According to GGA-PBE, orthorhombic CdSn4SeTe4 in #42 (cell parameters taken from PbSn4SeTe4) has a density of electronic states g(E) within roughly 0.2 eV on either side of the Fermi level of 0.123 states/eV per atom.
At the PBE+D3 level, PbCdTe2 in P3m1 shows a me* of 0.29 mₑ.